First-principles data

LDA run on triclinic CoIr3Sb4P4 (P1) (remark: doubtful: it includes the strain energy of another functional's geometry) finished: heat of formation = -0.52 eV/atom